DFT results

As4Ba3S15Sn6 (R3m) | r2SCAN, of the electrons alone, at long wavelengths | birefringence δ: 0.018 | real part of the refractive index: 2.788